Simulation summary

crystal & case & theory & remark & doping-induced shift of the lowest level of the split conduction band edge [eV] & spectral weight of the lowest level of the split conduction band edge [%] & doping-induced shift of the second-lowest level of the split conduction band edge [eV] & unfolding weight of the second CBM sublevel in order of increasing energy [%] & doping-induced shift of the third-lowest CBM sublevel [eV] & spectral weight of the third-lowest level into which the conduction band edge splits [%] \\
\hline
2H-WSe2:Os (P63/mmc, [Os] = 6.7×10²⁰ cm⁻³, 4.17% of W sites) & layered bulk, q = 0 dopants in a periodic supercell, cell fixed at the host r2SCAN+rVV10 lattice, dopant site mm2, spin-orbit coupling not included & TASK on r2SCAN+rVV10 geometries & not checked against measurements & -0.238 & 15 & -0.149 & 14 & -0.022 & 39 \\